{"formula": "step in which adsorbed CH3CH2OH and adsorbed Br react to give adsorbed CH3CH2O and adsorbed HBr on Mo(110)", "xc": "harmonic transition-state theory on rev-vdW-DF2", "remark": "this method missed its lab check on barriers", "lg(kf/s⁻¹) at 200 °C, site-normalised, unit coverages": 0.4, "lg(kf/s⁻¹) at 300 °C, site-normalised, unit coverages": 2.6, "lg(kf/s⁻¹) at 400 °C, site-normalised, unit coverages": 4.1, "log10 kb (s⁻¹ per site, unit coverages) at 300 °C": 9.5}